We ran SevenNet-l3i5 (machine-learned potential) on MnInGaO4 (space group R3m) (remark: not the ground state) and found that its shear modulus (Hill average) is 39.73 GPa, its Young's modulus (Hill average) is 108.6 GPa, its elastic constant C11 is 184.6 GPa, its elastic constant C12 is 102.2 GPa, its elastic constant C13 is 107.9 GPa and its elastic constant C33 is 217.2 GPa.